* amorphous 10:1:1 indium-gallium-zinc oxide, O atom (bonded to 3 In and 1 Zn; 2.41 Å from the defect) at an O vacancy with one H 2.3 Å away (charge -1; as H on metal; the missing O was bonded to 3 In; the metals nearest to the vacant site are In at 1.5 Å, In at 1.9 Å, In at 2.3 Å, In at 3.1 Å and In at 3.5 Å): HSE06 on r²SCAN geometries (remark: such values missed their lab check; a learned potential made the glass; it may ionize in a larger cell; metals trap two of the electrons, and in HSE06 such forms are almost never as stable as charge +1) C_Q(¹⁷O) -1.54 MHz